Simulation summary

At the r²SCAN level, a (201) slab of ordered OsGa2.5Al0.5 in Cmm2 (remark: may be polar) shows an E_surf of 1.5 J m-2.
According to r²SCAN+rVV10, the (232) surface of CuBe3AlTe5 in P1 has an E_surf of 0.6 J m-2.